Calculations on 3C-SiC (F-43m) containing 1.8×10²¹ cm⁻³ of substitutional Sn_Si (3.7% of the Si sublattice) (regularly spaced neutral dopants, constrained to the pristine r2SCAN cell, no SO coupling) with HSE06 on r2SCAN geometries (remark: not checked against measurements) yield a band velocity relative to the undoped band's (corrected for the array's band folding, conduction band, at the level that one electron per dopant would reach) of 1, a spectral weight kept by the unfolded band (conduction band, at the level that one electron per dopant would reach) of 98 %, a share of the band on Sn (conduction band, at the level that one electron per dopant would reach) of 4.0 % and a share of the band on the replaced atom before doping (conduction band, at the level that one electron per dopant would reach) of 2.5 %.